Calculated properties

With DD-RSH-CAM, we obtain for interstitial Al in zinc-blende GaAs in F-43m a distance from the Al atom to its nearest neighbour, As (charge +3) of 2.46 Å.